At the LAK on r2SCAN geometries level, an O atom (bonded to 3 Ga; 2.86 Å from the defect) at an O vacancy holding two H (charge 0; as two H on metals; the missing O was bonded to 3 Ga; nearest metals Ga at 1.8 Å, Ga at 2.1 Å, Ga at 2.2 Å, Ga at 3.1 Å and Zn at 3.4 Å) in a-Ga-Zn-O (cation ratio Ga:Zn = 5:1) (remark: such values missed their lab check; a learned potential made the glass) shows a quadrupole coupling C_Q of ¹⁷O of 4.80 MHz.

At the HSE06 on r2SCAN geometries level, an O atom (bonded to 2 Ga and 1 Zn; 3.41 Å from the defect) at an O vacancy (charge 0; the missing O was bonded to 2 Ga and 1 Zn; nearest metals Ga at 1.6 Å, Zn at 1.7 Å, Ga at 2.8 Å, Zn at 3.0 Å and Ga at 3.2 Å) in a-Ga-Zn-O (cation ratio Ga:Zn = 1:1) (remark: such values missed their lab check; a learned potential made the glass) shows a quadrupole coupling C_Q of ¹⁷O of 4.44 MHz.

According to r2SCAN with semicore states, an O atom (bonded to 2 In and 1 Ga at 1.84 to 2.12 Å) in a-In-Ga-O (cation ratio In:Ga = 1:2) (sample 3, generated by quenching, no defect introduced) (remark: such values missed their lab check; a learned potential made the glass) has a quadrupole coupling C_Q of ¹⁷O of 4.34 MHz.

According to HSE06 on r2SCAN geometries, an O atom (bonded to 1 In, 2 Ga and 1 Zn; 2.67 Å from the defect) at an O vacancy with one H 2.9 Å away (charge -1; as H on metal; the missing O was bonded to 2 In, 1 Ga and 1 Zn; the metals nearest to the vacant site are Ga at 1.4 Å, In at 2.0 Å, In at 2.2 Å, Zn at 2.4 Å and Ga at 3.2 Å) in amorphous oxide with a metal composition of In:Ga:Zn = 3:1:1 (remark: such values missed their lab check; a learned potential made the glass; the structure isn't a minimum in HSE06; it may ionize in a larger cell; metals trap two of the electrons, and in HSE06 such forms are almost never as stable as charge +1; the sign means little, as η is near 1) has a quadrupole coupling C_Q of ¹⁷O of -3.02 MHz.

According to LAK on r2SCAN geometries, an O atom (bonded to 3 Ga; 2.91 Å from the defect) at an O vacancy holding one H (charge -1; as H on metal; the missing O was bonded to 1 In and 2 Ga; nearest metals In at 1.8 Å, Ga at 2.0 Å, Ga at 2.2 Å, Ga at 3.3 Å and Ga at 3.5 Å) in a-In-Ga-O (cation ratio In:Ga = 1:5) (remark: such values missed their lab check; a learned potential made the glass; metals trap two of the electrons, and in HSE06 such forms are almost never as stable as charge +1) has a quadrupole coupling C_Q of ¹⁷O of 4.97 MHz.

According to LAK on r2SCAN geometries, an O atom (bonded to 2 In and 1 Zn; 3.17 Å from the defect) at an O vacancy (charge +2; the missing O was bonded to 1 In, 1 Ga and 1 Zn; nearest metals Ga at 2.4 Å, Zn at 2.6 Å, In at 2.6 Å, Ga at 2.8 Å and Ga at 2.9 Å) in amorphous oxide with a metal composition of In:Ga:Zn = 1:4:1 (remark: such values missed their lab check; a learned potential made the glass) has a quadrupole coupling C_Q of ¹⁷O of 4.34 MHz.

At the LAK on r2SCAN geometries level, an O atom (bonded to 2 In and 2 Zn at 1.95 to 2.27 Å) in a-In-Zn-O (cation ratio In:Zn = 1:3) (sample 6, generated by quenching, no defect introduced) (remark: such values missed their lab check; a learned potential made the glass) shows a quadrupole coupling C_Q of ¹⁷O of 2.45 MHz.

At the LAK on r2SCAN geometries level, an O atom (bonded to 4 In; 2.64 Å from the defect) at an O vacancy holding one H (charge +1; as H on metal; the missing O was bonded to 3 In and 1 Ga; nearest metals In at 2.1 Å, Ga at 2.2 Å, In at 2.2 Å, In at 2.5 Å and In at 3.4 Å) in a-In-Ga-O (cation ratio In:Ga = 3:1) (remark: such values missed their lab check; a learned potential made the glass) shows a quadrupole coupling C_Q of ¹⁷O of 2.15 MHz.

At the LAK on r2SCAN geometries level, an O atom (bonded to 4 In at 2.05 to 2.35 Å) in a-In-Zn-O (cation ratio In:Zn = 1:1) (sample 6, generated by quenching, no defect introduced) (remark: such values missed their lab check; a learned potential made the glass) shows a quadrupole coupling C_Q of ¹⁷O of 1.79 MHz.

At the LAK on r2SCAN geometries level, an O atom (bonded to 2 In and 1 Ga at 1.88 to 2.13 Å) in a-In-Ga-O (cation ratio In:Ga = 1:1) (sample 7, generated by quenching, no defect introduced) (remark: such values missed their lab check; a learned potential made the glass) shows a quadrupole coupling C_Q of ¹⁷O of 6.04 MHz.

According to HSE06 on r2SCAN geometries, an O atom (bonded to 1 Ga and 3 Zn; 2.49 Å from the defect) at interstitial H (charge -1; as H on metal; nearest metals In at 1.8 Å, In at 2.2 Å, Ga at 2.7 Å, Zn at 2.8 Å and Ga at 2.9 Å) in amorphous oxide with a metal composition of In:Ga:Zn = 2:1:2 (remark: such values missed their lab check; a learned potential made the glass; usually not the lowest form at this charge; the sign means little, as η is near 1) has a quadrupole coupling C_Q of ¹⁷O of 3.44 MHz.

At the HSE06 on r2SCAN geometries level, an O atom (bonded to 1 In and 3 Zn; 2.70 Å from the defect) at interstitial H (charge +1; as a hydroxyl; nearest metals Zn at 2.4 Å, Zn at 2.4 Å, Zn at 2.5 Å, In at 2.7 Å and Zn at 2.7 Å) in amorphous In-Zn oxide (In:Zn = 1:5) (remark: such values missed their lab check; a learned potential made the glass) shows a quadrupole coupling C_Q of ¹⁷O of -2.51 MHz.

At the LAK on r2SCAN geometries level, an O atom (bonded to 2 In and 1 Ga; 2.88 Å from the defect) at interstitial H (charge -1; as H on metal; nearest metals Zn at 1.8 Å, In at 1.9 Å, Ga at 2.6 Å, Ga at 3.0 Å and In at 3.0 Å) in amorphous oxide with a metal composition of In:Ga:Zn = 3:2:1 (remark: such values missed their lab check; a learned potential made the glass; usually not the lowest form at this charge) shows a quadrupole coupling C_Q of ¹⁷O of 4.52 MHz.

At the LAK on r2SCAN geometries level, an O atom (bonded to 2 In and 1 Ga; 3.01 Å from the defect) at an O vacancy holding one H (charge +1; as H on metal; the missing O was bonded to 2 In and 2 Ga; nearest metals Ga at 1.8 Å, Ga at 2.6 Å, In at 2.7 Å, Ga at 3.5 Å and Ga at 3.5 Å) in a-In-Ga-O (cation ratio In:Ga = 2:1) (remark: such values missed their lab check; a learned potential made the glass; includes a lasting rearrangement of the glass) shows a quadrupole coupling C_Q of ¹⁷O of 5.48 MHz.

At the HSE06 on r2SCAN geometries level, an O atom (bonded to 3 Ga; 2.86 Å from the defect) at an O vacancy holding one H (charge -1; as H on metal; the missing O was bonded to 3 Ga; nearest metals Ga at 1.4 Å, Ga at 1.5 Å, Ga at 2.6 Å, Ga at 2.8 Å and Ga at 3.4 Å) in amorphous Ga2O3 (remark: such values missed their lab check; a learned potential made the glass; the structure isn't a minimum in HSE06; metals trap two of the electrons) shows a quadrupole coupling C_Q of ¹⁷O of 4.41 MHz.

According to r²SCAN, an O atom (bonded to 4 In; 3.57 Å from the defect) at interstitial H (charge +1; as a hydroxyl; nearest metals In at 2.6 Å, In at 2.8 Å, In at 2.9 Å, In at 2.9 Å and In at 3.1 Å) in a-In-Zn-O (cation ratio In:Zn = 5:1) (remark: such values missed their lab check; a learned potential made the glass; the sign means little, as η is near 1) has a quadrupole coupling C_Q of ¹⁷O of -2.15 MHz and a field-gradient asymmetry η of 0.97.

According to r2SCAN with semicore states, an O atom (bonded to 2 In and 2 Zn at 2.01 to 2.28 Å) in amorphous In-Zn oxide (In:Zn = 2:1) (defect-free, quenched sample 6) (remark: such values missed their lab check; a learned potential made the glass) has a quadrupole coupling C_Q of ¹⁷O of 1.84 MHz.

At the LAK on r2SCAN geometries level, an O atom (bonded to 3 In at 2.05 to 2.16 Å) in amorphous oxide with a metal composition of In:Ga:Zn = 10:1:1 (sample 5, generated by quenching, no defect introduced) (remark: such values missed their lab check; a learned potential made the glass) shows a quadrupole coupling C_Q of ¹⁷O of 4.47 MHz.

At the r²SCAN level, an O atom (bonded to 2 Ga and 1 Zn; 2.83 Å from the defect) at an O vacancy holding one H (charge +1; as H on metal; the missing O was bonded to 2 Ga and 1 Zn; nearest metals Ga at 1.6 Å, Zn at 2.4 Å, Ga at 2.4 Å, Ga at 3.1 Å and Ga at 3.1 Å) in amorphous Ga-Zn oxide (Ga:Zn = 2:1) (remark: such values missed their lab check; a learned potential made the glass) shows a quadrupole coupling C_Q of ¹⁷O of 5.89 MHz and a field-gradient asymmetry η of 0.36.

At the LAK on r2SCAN geometries level, an O atom (bonded to 1 In, 2 Ga and 1 Zn; 2.55 Å from the defect) at interstitial H (charge -1; as H on metal; nearest metals Ga at 1.6 Å, Zn at 2.1 Å, In at 2.8 Å, Zn at 3.0 Å and Zn at 3.2 Å) in amorphous oxide with a metal composition of In:Ga:Zn = 1:2:1 (remark: such values missed their lab check; a learned potential made the glass; usually not the lowest form at this charge) shows a quadrupole coupling C_Q of ¹⁷O of 2.09 MHz.

According to LAK on r2SCAN geometries, an O atom (bonded to 3 In and 1 Ga; to 2 In and 1 Ga without the defect; 2.97 Å from the defect) at an O vacancy holding two H (charge 0; as two H on metals; the missing O was bonded to 2 In and 1 Ga; nearest metals Ga at 1.8 Å, In at 2.1 Å, In at 2.5 Å, Ga at 3.0 Å and Zn at 3.0 Å) in amorphous oxide with a metal composition of In:Ga:Zn = 2:3:1 (remark: such values missed their lab check; a learned potential made the glass) has a quadrupole coupling C_Q of ¹⁷O of -1.88 MHz.

At the HSE06 on r2SCAN geometries level, an O atom (bonded to 3 In and 1 Zn; 3.28 Å from the defect) at interstitial H (charge +1; as a hydroxyl; nearest metals Zn at 2.4 Å, Zn at 2.4 Å, In at 2.5 Å, In at 2.6 Å and In at 2.7 Å) in amorphous oxide with a metal composition of In:Ga:Zn = 2:1:3 (remark: such values missed their lab check; a learned potential made the glass) shows a quadrupole coupling C_Q of ¹⁷O of 1.11 MHz.

At the LAK on r2SCAN geometries level, an O atom (bonded to 2 Ga and 1 Zn; 3.30 Å from the defect) at an O vacancy holding two H (charge 0; as two H on metals; the missing O was bonded to 1 Ga and 3 Zn; nearest metals Ga at 1.8 Å, Zn at 2.1 Å, Zn at 2.2 Å, Zn at 3.1 Å and Zn at 3.2 Å) in amorphous Ga-Zn oxide (Ga:Zn = 1:2) (remark: such values missed their lab check; a learned potential made the glass; includes a lasting rearrangement of the glass) shows a quadrupole coupling C_Q of ¹⁷O of 5.64 MHz.

According to r²SCAN, an O atom (bonded to 2 In and 2 Zn; 2.88 Å from the defect) at an O vacancy holding one H (charge -1; as H on metal; the missing O was bonded to 1 Ga and 2 Zn; nearest metals Ga at 1.6 Å, Zn at 1.7 Å, Zn at 2.3 Å, Zn at 3.1 Å and Zn at 3.2 Å) in amorphous oxide with a metal composition of In:Ga:Zn = 1:1:4 (remark: such values missed their lab check; a learned potential made the glass; metals trap two of the electrons, and in HSE06 such forms are almost never as stable as charge +1) has a quadrupole coupling C_Q of ¹⁷O of 1.32 MHz and a field-gradient asymmetry η of 0.71.